crystal & space group & method & enthalpy of formation [eV atom⁻¹] \\
\hline
CsLiCdF6 & P312, No. 149 & PET-MAD-S 1.6 (machine-learned potential) & -2.12 \\
Ti3TaIn2 & P4/mmm & HSE06 hybrid DFT & -0.17 \\
Mg2HfIn & P4/mmm, No. 123 & DFT (PBEsol) & -0.11 \\
LaCuSb & P-6m2, No. 187 & DFT (PBEsol) & -0.79 \\